Simulation summary

Q: What does HSEsol give for the yttrium manganese indium telluride Y7MnIn8Te16 (space group R-3m)?
A: The ΔHf is -1.04 eV/atom.